Computed values

crystal & symmetry & method & difference between the highest and the lowest plasma frequency [eV] \\
\hline
CsNb6Se8 & P-3 & r²SCAN+rVV10 & 3.08 \\
Hf4In3C2Cl2 & P-3m1 & r²SCAN+rVV10 & 4.07 \\